Simulation summary

bare RuAl(110), ordered monolayer of the carboxylic acid C12H22O2 (R-COOH → RCOO* + ½ H2, R = undec-10-enyl)
functional: rev-vdW-DF2
remark: this kind of calculation missed its lab check; r2SCAN+rVV10's magnetism here may be an artefact
grafting density σ with minimum energy per molecule (σ = 3.19, 3.99 or 5.32): 5.32 molecules/nm²

HfO₂(001) (monoclinic, clean surface), ordered monolayer of the thiol C6H5F9S (R-SH → RS* + H*, R = 1H,1H,2H,2H-perfluorohexyl, H* on a surface anion)
functional: BEEF-vdW on rev-vdW-DF2 geometries
remark: this kind of calculation missed its lab check; at one density or more, includes a rearrangement of the surface
grafting density σ with minimum energy per molecule (σ = 1.9, 2.53 or 3.79): 1.90 molecules/nm²

bare monoclinic ZrO2(001), ordered monolayer of the carboxylic acid C5H10O2 (R-COOH → RCOO* + H*, R = butyl, H* on a surface anion)
functional: optB88-vdW on rev-vdW-DF2 geometries
remark: this kind of calculation missed its lab check; at one density or more, includes a rearrangement of the surface
surface density that minimises the energy per molecule, of the two values 2.48 and 3.73: 2.48 molecules/nm²

uncoated beta-Ga₂O₃(010), ordered monolayer of the thiol C8H18S (R-SH → RS* + H*, R = octyl, H* on a surface anion)
functional: rev-vdW-DF2
remark: this kind of calculation missed its lab check
grafting density σ with minimum energy per molecule (σ = 1.46, 2.91 or 4.37): 1.46 molecules/nm²

bare (110)-oriented NiAl surface, ordered monolayer of the alkyne C8H6 (R-C≡CH → RCC* + ½ H2, R = phenyl)
functional: BEEF-vdW on rev-vdW-DF2 geometries
remark: this kind of calculation missed its lab check
surface density that minimises the energy per molecule, of the two values 3.46 and 4.33: 3.46 molecules/nm²

hydroxylated rutile SnO2(110), with 4.7 terminal OH and 4.7 bridging OH per nm², ordered monolayer of the silanetriol C6H8O3Si (O-H* + R-Si(OH)3 → O-Si(OH)2R* + H2O, R = phenyl)
functional: r2SCAN+rVV10 on rev-vdW-DF2 geometries
remark: this kind of calculation missed its lab check; sensitive to the slab's thickness; the silanes aren't cross-linked; at one density or more, includes a rearrangement of the surface
surface density that minimises the energy per molecule, of the two values 3.11 and 4.66: 3.11 molecules/nm²

clean Co(0001), ordered monolayer of the alkyne C12H5F17 (R-C≡CH → RCC* + ½ H2, R = 1H,1H,2H,2H-perfluorodecyl)
functional: r2SCAN+rVV10 on rev-vdW-DF2 geometries
remark: this kind of calculation missed its lab check
grafting density σ with minimum energy per molecule (σ = 2.72, 3.17 or 3.81): 3.17 molecules/nm²

bare TiO₂(110) in the rutile structure, ordered monolayer of the phosphonic acid C4H11O3P (R-PO(OH)2 → RPO3H* + H*, R = butyl, H* on a surface anion)
functional: BEEF-vdW on rev-vdW-DF2 geometries
remark: this kind of calculation missed its lab check; sensitive to the slab's thickness; at one density or more, not every molecule is bonded to the surface; at one density or more, protons moved, so the layer isn't quite the equation's product
grafting density σ with minimum energy per molecule (σ = 2.61, 3.49 or 5.23): 2.61 molecules/nm²

bare Ir(111), ordered monolayer of the sulfonic acid C18H38O3S (R-SO3H → RSO3* + ½ H2, R = octadecyl)
functional: optB88-vdW on rev-vdW-DF2 geometries
remark: this kind of calculation missed its lab check
grafting density σ with minimum energy per molecule (σ = 3.93, 4.49 or 5.24): 3.93 molecules/nm²

clean Ag(111), ordered monolayer of the amine C8H19N (R-NH2 → RNH2*, R = octyl)
functional: rev-vdW-DF2
remark: this kind of calculation missed its lab check; at one density or more, not every molecule is bonded to the surface
grafting density σ with minimum energy per molecule (σ = 3.97, 4.63 or 5.56): 5.56 molecules/nm²

bare Pt(111), ordered monolayer of the phosphonic acid C18H39O3P (R-PO(OH)2 → RPO3* + H2, R = octadecyl)
functional: r2SCAN+rVV10 on rev-vdW-DF2 geometries
remark: this kind of calculation missed its lab check
grafting density σ with minimum energy per molecule (σ = 3.75, 4.28 or 5): 4.28 molecules/nm²

bare (101̄0)-oriented GaN surface, ordered monolayer of the phosphonic acid C11H25O3P (R-PO(OH)2 → RPO3H* + H*, R = undecyl, H* on a surface anion)
functional: rev-vdW-DF2
remark: this kind of calculation missed its lab check; at one density or more, protons moved, so the layer isn't quite the equation's product
grafting density σ with minimum energy per molecule (σ = 2.43, 3.04 or 4.06): 3.04 molecules/nm²

bare (100)-oriented MgO surface, ordered monolayer of the sulfonic acid C18H38O3S (R-SO3H → RSO3* + H*, R = octadecyl, H* on a surface anion)
functional: BEEF-vdW on rev-vdW-DF2 geometries
remark: this kind of calculation missed its lab check
grafting density σ with minimum energy per molecule (σ = 3.25, 3.79 or 4.55): 3.25 molecules/nm²

bare Ni(111), ordered monolayer of the thiol C6HF5S (R-SH → RS* + ½ H2, R = pentafluorophenyl)
functional: r2SCAN+rVV10 on rev-vdW-DF2 geometries
remark: this kind of calculation missed its lab check; at one density or more, a lower structure may have been missed
grafting density σ with minimum energy per molecule (σ = 2.75, 3.21 or 3.85): 3.21 molecules/nm²

clean Rh(111), ordered monolayer of the sulfonic acid C8H18O3S (R-SO3H → RSO3* + ½ H2, R = octyl)
functional: r2SCAN+rVV10 on rev-vdW-DF2 geometries
remark: this kind of calculation missed its lab check
grafting density σ with minimum energy per molecule (σ = 3.22, 4.02 or 4.6): 4.02 molecules/nm²

clean wz-ZnO(101̄0) surface, ordered monolayer of the thiol C12H23F3S (R-SH → RS* + H*, R = 12,12,12-trifluorododecyl, H* on a surface anion)
functional: BEEF-vdW on rev-vdW-DF2 geometries
remark: this kind of calculation missed its lab check
grafting density σ with minimum energy per molecule (σ = 2.39, 2.98 or 3.98): 2.39 molecules/nm²

clean Al(111), ordered monolayer of the sulfonic acid C8H18O3S (R-SO3H → RSO3* + ½ H2, R = octyl)
functional: r2SCAN+rVV10 on rev-vdW-DF2 geometries
remark: this kind of calculation missed its lab check
grafting density σ with minimum energy per molecule (σ = 3.63, 4.15 or 4.84): 3.63 molecules/nm²

bare tetragonal SrTiO3(001), SrO-ended, ordered monolayer of the phosphonic acid C6H7O3P (R-PO(OH)2 → RPO3H* + H*, R = phenyl, H* on a surface anion)
functional: BEEF-vdW on rev-vdW-DF2 geometries
remark: this kind of calculation missed its lab check; at one density or more, protons moved, so the layer isn't quite the equation's product; at one density or more, includes a rearrangement of the surface
grafting density σ with minimum energy per molecule (σ = 2.2, 3.3 or 4.95): 2.20 molecules/nm²